Simulation summary

rhombohedral BaTiO3 [R3m], Be on Ti's site by HSE (remark: this charge state isn't settled) → nearest-neighbour Be–O distance, charge state +2 1.63 angstrom, displacement of Be from the lattice site in charge state +2 0.70 angstrom, nearest-neighbour Be–O distance, charge state +1 1.64 angstrom, displacement of Be from the lattice site in charge state +1 0.67 angstrom, nearest-neighbour Be–O distance, charge state -2 1.59 angstrom, displacement of Be from the lattice site in charge state -2 0.79 angstrom